Calculated properties

Calculations on the MgPd₂Sn₂ (011̄2) surface (P3̄m1, trigonal) with DFT (r2SCAN) yield a surface energy of 0.89 J/m2.

Calculations on HfGe₂O₆ (P4₂/mnm, tetragonal) with hybrid DFT (HSE06) yield a static dielectric constant of 18.5.

With DFT (PBEsol), we obtain for YBCO (Ba2YCu3O7) a density of 6.58 g/cm³, an energy above competing phases of 5 meV/atom and a states at Fermi level of 0.28 per eV per atom. Experimentally, it has a density of 6.383 g/cm³ (X-ray density from unit cell dimensions).

With hybrid DFT (HSE06), we obtain for ordered Mg₀.₂₅Cd₀.₇₅Te (I4̄2m, tetragonal) a calculated band gap of 1.95 eV.

With DFT (r2SCAN), we obtain for NiIr2 (Immm) a density of 18.82 g/cm³, an energy above competing phases of 7 meV/atom, a cohesive energy of 6.28 eV/atom and a states at Fermi level of 1.02 per eV per atom.

With DFT (r2SCAN), we obtain for KZn2(BO3)Br2 (R32) a magnetic moment of 0.00 μB/atom.

Calculations on Hg2ZnS3 (Cmc21) with AMSET (on HSE06's bands) yield a mobility of electrons in the photodiode of 313.2 cm²/(V s) and a mobility of holes in the photodiode of 16.2 cm²/(V s).

With r²SCAN with the coupling to phonons, we obtain for Sr₂Ho₃Se₆ (C2/m, monoclinic) a Sommerfeld coefficient γ in r2SCAN of 7.88 mJ/(mol K²).